## Zn at the Σ3 (112)[1-10] twin (coherent, symmetric tilt) in bcc Mo, substituting for Mo, 1.37 solute atoms per nm²
r2SCAN results
shortest Zn–Mo interatomic distance: 2.69 Å
Bader charge of the Zn solute: -0.20 e
normal expansion relative to the clean grain boundary: -0.02 Å